DFT results

r²SCAN+U predicts that GaCrGeO₆ in P4₂nm (for T = 600 K) has a lattice thermal conductivity within one 100 nm grain (a) of 4.3 W/(m K), a lattice thermal conductivity within one 100 nm grain (b) of 4.3 W/(m K) and a lattice thermal conductivity within one 100 nm grain (c) of 5.0 W/(m K).

DFT-r2SCAN predicts that NaAl(PO₄)F in C2/c (for T = 600 K) has a lattice thermal conductivity within one 100 nm grain (a) of 2.8 W/(m K), a lattice thermal conductivity within one 100 nm grain (b) of 3.2 W/(m K) and a lattice thermal conductivity within one 100 nm grain (c) of 2.8 W/(m K).

DFT-r2SCAN predicts that CaZn₂Ti₂O₇ in Imm2 (for T = 300 K) has a lattice thermal conductivity within one 100 nm grain (a) of 5.7 W/(m K), a lattice thermal conductivity within one 100 nm grain (b) of 3.1 W/(m K) and a lattice thermal conductivity within one 100 nm grain (c) of 4.0 W/(m K).

r²SCAN+rVV10 gives KGdTe₂ in R3̄m (for T = 300 K) a lattice thermal conductivity within one 100 nm grain (a) of 3.0 W/(m K), a lattice thermal conductivity within one 100 nm grain (b) of 3.0 W/(m K) and a lattice thermal conductivity within one 100 nm grain (c) of 1.6 W/(m K).

DFT-r2SCAN gives calcium sulfite in P2₁/c (for T = 600 K) a lattice thermal conductivity within one 100 nm grain (a) of 1.2 W/(m K), a lattice thermal conductivity within one 100 nm grain (b) of 2.0 W/(m K) and a lattice thermal conductivity within one 100 nm grain (c) of 1.8 W/(m K).

DFT-r2SCAN predicts that Mg2SnSiP4 in I-4 (at 600 K) has a lattice thermal conductivity within one 100 nm grain (a) of 4.3 W/(m K), a lattice thermal conductivity within one 100 nm grain (b) of 4.3 W/(m K) and a lattice thermal conductivity within one 100 nm grain (c) of 3.9 W/(m K).

DFT-r2SCAN predicts that CuMgP₂O₇ in P1̄ (for T = 600 K) has a lattice thermal conductivity within one 100 nm grain (a) of 2.3 W/(m K), a lattice thermal conductivity within one 100 nm grain (b) of 2.6 W/(m K) and a lattice thermal conductivity within one 100 nm grain (c) of 1.9 W/(m K).

DFT-r2SCAN predicts that Sr₆YRh(BO₃)₆ in R3̄ (for T = 300 K) has a lattice thermal conductivity within one 100 nm grain (a) of 1.7 W/(m K), a lattice thermal conductivity within one 100 nm grain (b) of 1.7 W/(m K) and a lattice thermal conductivity within one 100 nm grain (c) of 1.9 W/(m K).

r²SCAN+rVV10 predicts that HgCdTe₂ in Cm (for T = 300 K) has a lattice thermal conductivity within one 100 nm grain (a) of 0.46 W/(m K), a lattice thermal conductivity within one 100 nm grain (b) of 0.60 W/(m K) and a lattice thermal conductivity within one 100 nm grain (c) of 0.50 W/(m K).

DFT-r2SCAN gives potassium aurate in Pmmm (for T = 600 K) a lattice thermal conductivity within one 100 nm grain (a) of 11 W/(m K), a lattice thermal conductivity within one 100 nm grain (b) of 0.90 W/(m K) and a lattice thermal conductivity within one 100 nm grain (c) of 1.1 W/(m K).

r²SCAN+rVV10 gives Ba₃AlSb₃ in Cmce (for T = 600 K) a lattice thermal conductivity within one 100 nm grain (a) of 0.51 W/(m K), a lattice thermal conductivity within one 100 nm grain (b) of 0.55 W/(m K) and a lattice thermal conductivity within one 100 nm grain (c) of 0.57 W/(m K).

DFT-r2SCAN gives AlSbO4 in Cmmm (at 600 K) a lattice thermal conductivity within one 100 nm grain (a) of 12 W/(m K), a lattice thermal conductivity within one 100 nm grain (b) of 8.2 W/(m K) and a lattice thermal conductivity within one 100 nm grain (c) of 18 W/(m K).

r²SCAN+rVV10 gives δ-GaSe in P63mc (at 600 K) a lattice thermal conductivity within one 100 nm grain (a) of 6.9 W/(m K), a lattice thermal conductivity within one 100 nm grain (b) of 6.9 W/(m K) and a lattice thermal conductivity within one 100 nm grain (c) of 0.41 W/(m K).

r²SCAN+U gives ZnFeP₂O₇ in P1̄ (for T = 300 K) a lattice thermal conductivity within one 100 nm grain (a) of 1.8 W/(m K), a lattice thermal conductivity within one 100 nm grain (b) of 2.5 W/(m K) and a lattice thermal conductivity within one 100 nm grain (c) of 2.0 W/(m K).

DFT-r2SCAN gives AgGaAl4S8 in P-42m (at 600 K) a lattice thermal conductivity within one 100 nm grain (a) of 2.0 W/(m K), a lattice thermal conductivity within one 100 nm grain (b) of 2.0 W/(m K) and a lattice thermal conductivity within one 100 nm grain (c) of 0.34 W/(m K).

DFT-r2SCAN predicts that SrAgSeF in P4/nmm (for T = 300 K) has a lattice thermal conductivity within one 100 nm grain (a) of 1.4 W/(m K), a lattice thermal conductivity within one 100 nm grain (b) of 1.4 W/(m K) and a lattice thermal conductivity within one 100 nm grain (c) of 0.44 W/(m K).